{"formula": "gas-phase dissociative electron attachment e⁻ + W(tBu)Cl5 → WCl5⁻ + tBu", "xc": "ωB97M-V//ωB97X-D3(BJ)", "remark": "not checked against measurements; far from the other functionals", "thermochemical threshold energy at 0 K [eV]": -3.12}
{"formula": "wurtzite CoO(0001) with 5.7 bridging OH per nm² (a model of native cobalt oxide)", "case": "reaction OH* + BuPO3H2 → O2P(OH)Bu* + H2O (BuPO3H2 = butylphosphonic acid), lateral cell area: 1.40 nm²", "xc": "r2SCAN+rVV10", "remark": "not checked against measurements", "reaction energy (from the separated reactants to the adsorbed products) [eV]": -2.73, "reaction energy (from the separated reactants to the separated products) [eV]": -1.37, "desorption energy of the gaseous product [eV]": 1.36}
{"formula": "InGaZnO4 (amorphous, quench rate = 3 K/ps)", "case": "Ga atom (neighbours O at 1.79, 1.84 and 1.86 Å; nearest metal Ga at 3.03 Å; 2.0 Å from the defect) at an O vacancy (charge +1; the missing O was bonded to 1 In and 2 Ga; nearest metals Ga at 1.8 Å, Ga at 2.0 Å, In at 2.5 Å, In at 3.2 Å and Ga at 3.7 Å)", "xc": "LAK on r2SCAN geometries", "remark": "not checked against measurements; a learned potential made the glass; the isotropic part lacks core polarization; this form is never the stable one in HSE06", "isotropic ⁶⁹Ga hyperfine coupling [MHz]": 512, "principal ⁶⁹Ga hyperfine value (smallest in size) [MHz]": 469, "principal ⁶⁹Ga hyperfine value (middle in size) [MHz]": 471, "principal ⁶⁹Ga hyperfine value (largest in size) [MHz]": 597}
{"formula": "amorphous In-Zn oxide (In:Zn = 5:1)", "case": "In atom (bonded to 6 O; to 5 O without the defect; 2.64 Å from the defect) at interstitial H (charge -1; as a hydroxyl; nearest metals Zn at 2.5 Å, In at 2.6 Å, In at 2.8 Å, In at 2.9 Å and In at 2.9 Å)", "xc": "r²SCAN", "remark": "not checked against measurements; a learned potential made the glass; it may ionize in a larger cell; metals trap two of the electrons, and in HSE06 such forms are almost never as stable as charge +1; includes a lasting rearrangement of the glass; without the cell's charged background, about 0.2 eV higher per unit of positive charge; with the core hole its sign may differ", "initial-state In 1s binding-energy shift (relative to its element's mean in the defect-free film) [eV]": -0.20, "initial-state In 1s binding-energy shift (relative to the same atom without the defect) [eV]": -0.36}
{"formula": "gas-phase dissociative electron attachment e⁻ + GeMe3(NH2) → GeMe3 + NH2⁻", "xc": "ωB97M-V//ωB97X-D3(BJ)", "remark": "not checked against measurements", "thermochemical threshold energy at 0 K [eV]": 3.12}
{"formula": "isolated neutral Zr–Tl atom pair", "case": "ΔE = E_pair − ΣE_atom, lowest electronic state identified", "xc": "scalar-relativistic LDA", "remark": "not checked against measurements; lacks spin-orbit coupling, which matters here", "interaction energy (1.8 Å apart) [eV]": 9.596, "interaction energy (2 Å apart) [eV]": 3.004, "interaction energy (2.2 Å apart) [eV]": 0.086, "interaction energy (2.4 Å apart) [eV]": -1.490, "interaction energy (2.6 Å apart) [eV]": -2.113}
{"formula": "interstitial O impurity at an asymmetric Σ27 grain boundary in fcc Cu, (1 -4 1)/(-11 -4 5), misorientation 35.4°", "case": "MLFF-screened site, rank 83 out of 91 counting from the most stable, areal solute concentration 1.23 atoms/nm²", "xc": "r²SCAN", "shortest O-Cu distance [Å]": 1.92, "Bader charge of the O solute [e]": -1.12, "Voronoi volume of the O solute [Å³]": 8.9}
{"formula": "gaseous EtCp", "case": "name: ethylcyclopentadienyl radical", "xc": "B2GP-PLYP-D3(BJ)//ωB97X-D3(BJ)", "remark": "a ground state's spin is unsure", "adiabatic ionization energy [eV]": 7.81}